Simulation summary

Task: estimate the r²SCAN on HSE06 geometries result for oxygen on the nitrogen site (O_N) in β-Si₃N₄ (charge -2, spin 1/2, on the N site with 3 Si at a mean 1.74 Å, about C1 symmetry, nucleus: Si with 3 N at 1.80 to 1.84 Å, 2.72 Å from the atom with the most spin) (remark: this charge is never the stable one).
Answer: local spin population from Voronoi analysis 0.163 electrons

Q: What does PBE0-D3(BJ)/SMD//B3LYP-D4 with 12 explicit outer waters give for the reaction [Ni(H₂O)₆]²⁺ + C₆H₆NO₆³⁻ ⇌ [Ni(C₆H₆NO₆)(H₂O)₂]⁻ + 4 H₂O in aqueous solution (ligand, in any protonation state: nitrilotriacetate) (remark: the same calculation in ωB97M-V/SMD missed its lab check; the method's mean absolute error on like measurements is 2.2 log units)?
A: The log stability constant (log₁₀ K) at 25 °C is 22.1.